crystal	case	theory	remark	nuclear quadrupole coupling constant C_Q of ⁷¹Ga [MHz]	η (EFG)
amorphous InGaZnO4 of low density (5.24 g/cm³)	Ga atom (with a share of the trapped electrons; neighbours O at 1.87, 1.91 and 1.96 Å; nearest metal Zn at 2.45 Å; 3.39 Å from the defect) at an O vacancy (charge 0; the missing O was bonded to 2 In and 1 Ga; nearest metals In at 2.4 Å, In at 2.5 Å, Ga at 3.1 Å, Ga at 3.4 Å and In at 3.5 Å)	DFT (r2SCAN)	such values missed their lab check; a learned potential made the glass	-23.9	0.73